CaHg2O2 (C2/m); r²SCAN; volume: 19 Å³ per atom
aluminum(I) oxide (P-3m1), (01-12) slab; r2SCAN+rVV10; work function: 4.0 eV
PdHfTi2S6 (P312), (2-1-12) slab; r²SCAN; surface energy: 0.4 J/m²
NdPtSb (P6_3mc); r²SCAN; volume: 24 Å³ per atom